DFT results

cubic RuTi in Pm-3m, No. 221, Fe diffusion via vacancies, Ru-site substitutional–vacancy pair, vacancy also on the Ru site by RPBE on r2SCAN geometries => transition-state iron magnetic moment 0 Bohr magnetons
ScAl7N8 in Cm, vanadium (V, which isn't a vacancy) on Al's site, an ordered alloy, on the 2a site with 4 N neighbours at a mean 1.91 Å by HSE06 (remark: less sure for a partly filled d or f shell; the host's gap may be too narrow; this method missed its lab check) => E(+2/+1) - E_VBM 1.43 eV, E_CBM - E(+2/+1) 3.91 eV, E(+1/0) - E_VBM 2.46 eV, donor ionization energy (+1/0) 2.89 eV, acceptor ionization energy (0/-1) 4.27 eV, E_CBM - E(0/-1) 1.08 eV
otherwise H-covered Si(110), band of the bend of SiH bonded to three Si (4 modes per cell) at the reacting site before the step Br* + H* → HBr(g) (at two bonded surface atoms (Ge-Br and Ge-H)), 1.3 nm² cell by rev-vdW-DF2 => mean harmonic wavenumber weighted by IR intensity 600 cm⁻¹
Si0.5Ge0.5(100)-(2×1), with one H on each dimer atom, band of the C-H stretch of CH2 bonded to C and N (mixed with the symmetric C-H stretch of CH3 bonded to N; the lower in wavenumber of 2 such; 3 modes per cell) at the reacting site after the step Si-H* + Hf(NEtMe)4 → Si-Hf(NEtMe)3* + HNEtMe, 1.2 nm² cell by PBEsol (remark: not checked against measurements; one random arrangement of the alloy; the product may have lower forms; rough, from few k-points) => per-cell infrared absorption intensity summed over x and y in the surface plane 160 km/mol